Calculated properties

| Crystal | Symmetry | System | Functional | Remark | Change in the relaxed work of separation per Cr atom (its segregation energy from the crystal to the new surface, negative if it embrittles) [eV] | Relative change in the relaxed work of separation (from the pure crystal's) [%] |
|---|---|---|---|---|---|---|
| Mo | Im-3m | cleavage through a sheet of Cr on Mo sites in the (100) plane, 2.52 Cr per nm² or 1 per 4 primitive cells of the plane, neutral cell, cut between atomic planes 1.58 Å apart | PBEsol on rescaled r2SCAN geometries | the same calculation in r2SCAN missed its lab check; may be of another magnetic state | -0.27 | -1.5 |